With a mean-field microkinetic model on RPBE//rev-vdW-DF2 (worse than guessing on published processes), we obtain for thermal ALD of Mo on Mo(110) using Mo(PF₃)₆ and N₂H₄ (doses: 10 Pa for 2 s then 100 Pa for 10 s, with 5 s purges) (remark: this model missed its lab check; saturation is unsure, as dense layers rebuild the surface; no growth of Mo, with solid MoN favoured; that may be false, as this functional puts deposition too far uphill) a net number of Mo atoms deposited per unit area per cycle at 100 °C of 0.00 atoms/nm².